## RbSnICl2 (space group P2_1/m)
r2SCAN+SOC results
valence-band spin splitting: 0.00 meV
VB spin-splitting coefficient α: 0.00 eV Å
spin-splitting energy ΔE (CB): 0.00 meV
spin-splitting strength α in the conduction band: 0.00 eV Å

## ordered Cs2Se0.5S0.5 (space group P4/mmm)
r2SCAN+SOC results
valence-band spin splitting: 0.00 meV
VB spin-splitting coefficient α: 0.00 eV Å
spin-splitting energy ΔE (CB): 0.00 meV
spin-splitting strength α in the conduction band: 0.00 eV Å

## C10H6N2O4S2 (space group P2_1/c)
r2SCAN+SOC results
valence-band spin splitting: 0.00 meV
VB spin-splitting coefficient α: 0.00 eV Å
spin-splitting energy ΔE (CB): 0.00 meV
spin-splitting strength α in the conduction band: 0.00 eV Å

## Sr2AtO6H (space group P1)
r2SCAN+SOC results
valence-band spin splitting: 6 meV
VB spin-splitting coefficient α: 0.06 eV Å
spin-splitting energy ΔE (CB): 0.00 meV
spin-splitting strength α in the conduction band: 0.06 eV Å

## RbAuS (space group Cmcm)
r2SCAN+SOC results
valence-band spin splitting: 0.00 meV
VB spin-splitting coefficient α: 0.00 eV Å
spin-splitting energy ΔE (CB): 0.00 meV
spin-splitting strength α in the conduction band: 0.00 eV Å

## CuScSnS3 (space group Pnma)
r2SCAN+SOC results
valence-band spin splitting: 0.00 meV
VB spin-splitting coefficient α: 0.00 eV Å
spin-splitting energy ΔE (CB): 0.00 meV
spin-splitting strength α in the conduction band: 0.00 eV Å

## K2BeSnSe4 (space group I-4)
r2SCAN+SOC results
valence-band spin splitting: 9 meV
VB spin-splitting coefficient α: 0.19 eV Å
spin-splitting energy ΔE (CB): 0.00 meV
spin-splitting strength α in the conduction band: 0.07 eV Å

## KLiMgS2 (space group I-4m2)
r2SCAN+SOC results
valence-band spin splitting: 14 meV
spin-splitting energy ΔE (CB): 0.00 meV

## C10H17N5O5 (space group P2_1)
r2SCAN+SOC results
valence-band spin splitting: 0.00 meV
spin-splitting energy ΔE (CB): 0.00 meV

## C10H6Br4Cl2HgN2 (space group P-4b2)
r2SCAN+SOC results
valence-band spin splitting: 19 meV
VB spin-splitting coefficient α: 0.10 eV Å
spin-splitting energy ΔE (CB): 0.00 meV

## InGeF3 (space group P2_1/m)
r2SCAN+SOC results
valence-band spin splitting: 0.00 meV
VB spin-splitting coefficient α: 0.00 eV Å
spin-splitting energy ΔE (CB): 0.00 meV
spin-splitting strength α in the conduction band: 0.00 eV Å

## RbPt3AlO8 (space group Cm)
r2SCAN+SOC results
valence-band spin splitting: 40 meV
VB spin-splitting coefficient α: 0.14 eV Å
spin-splitting energy ΔE (CB): 70 meV

## BaSrMgS3 (space group Pnma)
r2SCAN+SOC results
valence-band spin splitting: 0.00 meV
VB spin-splitting coefficient α: 0.00 eV Å
spin-splitting energy ΔE (CB): 0.00 meV
spin-splitting strength α in the conduction band: 0.00 eV Å

## KBaHI2 (space group P4/nmm)
r2SCAN+SOC results
valence-band spin splitting: 0.00 meV
VB spin-splitting coefficient α: 0.00 eV Å
spin-splitting energy ΔE (CB): 0.00 meV
spin-splitting strength α in the conduction band: 0.00 eV Å

## LiYBe2H8 (space group P-3m1)
r2SCAN+SOC results
valence-band spin splitting: 0.00 meV
VB spin-splitting coefficient α: 0.00 eV Å
spin-splitting energy ΔE (CB): 0.00 meV
spin-splitting strength α in the conduction band: 0.00 eV Å

## Ra2PbCeO6 (space group R-3)
r2SCAN+SOC results
valence-band spin splitting: 0.00 meV
VB spin-splitting coefficient α: 0.00 eV Å
spin-splitting energy ΔE (CB): 0.00 meV
spin-splitting strength α in the conduction band: 0.00 eV Å

## AgSbSCl2 (space group Cmcm)
r2SCAN+SOC results
valence-band spin splitting: 0.00 meV
VB spin-splitting coefficient α: 0.00 eV Å
spin-splitting energy ΔE (CB): 0.00 meV
spin-splitting strength α in the conduction band: 0.00 eV Å

## C32H28F6N8O4Zn (space group P-1)
r2SCAN+SOC results
valence-band spin splitting: 0.00 meV
VB spin-splitting coefficient α: 0.00 eV Å
spin-splitting energy ΔE (CB): 0.00 meV
spin-splitting strength α in the conduction band: 0.00 eV Å

## CsAgH2 (space group I-42d)
r2SCAN+SOC results
valence-band spin splitting: 0.00 meV
spin-splitting energy ΔE (CB): 0.00 meV

## Fr2AgBiF6 (space group Fm-3m)
r2SCAN+SOC results
valence-band spin splitting: 0.00 meV
VB spin-splitting coefficient α: 0.00 eV Å
spin-splitting energy ΔE (CB): 0.00 meV
spin-splitting strength α in the conduction band: 0.00 eV Å

## Rb3Ac(AsO4)2 (space group P-3m1)
r2SCAN+SOC results
valence-band spin splitting: 0.00 meV
VB spin-splitting coefficient α: 0.00 eV Å
spin-splitting energy ΔE (CB): 0.00 meV
spin-splitting strength α in the conduction band: 0.00 eV Å

## NaInOSe (space group Pmc2_1)
r2SCAN+SOC results
valence-band spin splitting: 14 meV
VB spin-splitting coefficient α: 0.23 eV Å
spin-splitting energy ΔE (CB): 0.00 meV
spin-splitting strength α in the conduction band: 0.12 eV Å

## Rb3ScS3 (space group C2/m)
r2SCAN+SOC results
valence-band spin splitting: 0.00 meV
VB spin-splitting coefficient α: 0.00 eV Å
spin-splitting energy ΔE (CB): 0.00 meV
spin-splitting strength α in the conduction band: 0.00 eV Å

## ZnAs2 (space group I4_122)
r2SCAN+SOC results
valence-band spin splitting: 0.00 meV
spin-splitting energy ΔE (CB): 0.00 meV
spin-splitting strength α in the conduction band: 0.10 eV Å

## CsRh(SO4)2 (space group P-3)
r2SCAN+SOC results
valence-band spin splitting: 0.00 meV
VB spin-splitting coefficient α: 0.00 eV Å
spin-splitting energy ΔE (CB): 0.00 meV
spin-splitting strength α in the conduction band: 0.00 eV Å

## CaGe7N10 (space group Pc)
r2SCAN+SOC results
valence-band spin splitting: 0.00 meV
spin-splitting energy ΔE (CB): 0.00 meV

## Ba6Zn7F26 (space group C2/m)
r2SCAN+SOC results
valence-band spin splitting: 0.00 meV
VB spin-splitting coefficient α: 0.00 eV Å
spin-splitting energy ΔE (CB): 0.00 meV
spin-splitting strength α in the conduction band: 0.00 eV Å

## LaBS3 (space group Pna21)
r2SCAN+SOC results
valence-band spin splitting: 0.00 meV
spin-splitting energy ΔE (CB): 22 meV

## Ba3WO5Br2 (space group Cmcm)
r2SCAN+SOC results
valence-band spin splitting: 0.00 meV
VB spin-splitting coefficient α: 0.00 eV Å
spin-splitting energy ΔE (CB): 0.00 meV
spin-splitting strength α in the conduction band: 0.00 eV Å

## C9H11NO4S (space group P2_1)
r2SCAN+SOC results
valence-band spin splitting: 0.00 meV
spin-splitting energy ΔE (CB): 0.00 meV

## C7H9NO2S (space group P1)
r2SCAN+SOC results
valence-band spin splitting: 0.00 meV
spin-splitting energy ΔE (CB): 0.00 meV

## Li2TlSb (space group Fm-3m)
r2SCAN+SOC results
valence-band spin splitting: 0.00 meV
VB spin-splitting coefficient α: 0.00 eV Å
spin-splitting energy ΔE (CB): 0.00 meV
spin-splitting strength α in the conduction band: 0.00 eV Å